First-principles data

In2AsS [P4/mmm], (110) surface; RPBE; DFT-RPBE CO adsorption energy -0.02 eV
rhombohedral SnMo6S8(10-11) [R-3, no. 148]; RPBE; DFT-RPBE CO adsorption energy -1.01 eV
B31 RhSi(011); RPBE; DFT-RPBE CO adsorption energy -0.85 eV
famatinite Cu3SbS4 [I-42m], (110) surface; RPBE; DFT-RPBE CO adsorption energy -0.40 eV
tetragonal Mg2Ir5B2As(110) [P4/mbm, no. 127]; RPBE; DFT-RPBE CO adsorption energy -1.12 eV
rhombohedral Ti2TaMo2(11-20) [R-3m, no. 166]; RPBE; DFT-RPBE CO adsorption energy -2.105 eV
Sn3Se [Pmm2], (010) surface; RPBE (remark: relaxed again to a volume 9% larger than its try's); DFT-RPBE CO adsorption energy -0.01 eV; DFT-RPBE COOH adsorption energy -0.10 eV; ΔE_CO* − ΔE_COOH* calculated with RPBE 0.08 eV
tetragonal Zr7Pd3(105) [P4/mmm, no. 123], slab: large; RPBE; DFT-RPBE CO adsorption energy -2.724 eV
rhombohedral Cu4GaP10(0001) [R3m, no. 160]; RPBE; DFT-RPBE CO adsorption energy -0.69 eV
Hf2ZrC2 [C2/m], (001) surface, slab: large; RPBE; DFT-RPBE CO adsorption energy -2.686 eV
La2Ni4CuGe3 [P-4m2], (112) surface; RPBE; DFT-RPBE CO adsorption energy -1.40 eV
Y3Rh2Si3 [Cmcm], (010) surface; RPBE; DFT-RPBE CO adsorption energy -1.335 eV